Calculated properties

Task: estimate the r²SCAN result for P at the fcc Rh Σ9 (114)[1-10] symmetric tilt GB (best interstitial site found, one segregated atom per 1.23 nm² of boundary plane) (remark: this method missed its lab check).
Answer: segregation energy from a substitutional site in bulk Rh (negative if bound) -0.60 eV